interstitial B near the interface of SiO2 on Si3N4, 1.1 Å into the amorphous Si3N4 from interface 2, bonded to 1 N + 2 O at charge +3, bonded to 1 N + 1 O + 1 Si at charge -1 by r2SCAN (remark: one site in one model; a metastable level in HSE06; includes a wider rearrangement of the stack; the same calculation in HSE06 missed its lab check) => +1/0 trap level above the valence band edge of amorphous Si3N4 2.07 eV
an N vacancy near the interface of amorphous Al2O3 on amorphous Si3N4, 1.8 Å into the amorphous Si3N4 from interface 2, at a site bonded to 3 Si by HSE06 (remark: one site in one model; this method missed its lab check) => +1/0 trap level above the valence band edge of amorphous Si3N4 2.84 eV, EC − Et (+1/0, a-Si3N4) 1.60 eV, +1/0 trap level above the valence band edge of amorphous Al2O3 4.98 eV, EC − Et (+1/0, a-Al2O3) 0.46 eV, 0/-1 trap level above the valence band edge of amorphous Si3N4 2.92 eV, EC − Et (0/-1, a-Si3N4) 1.52 eV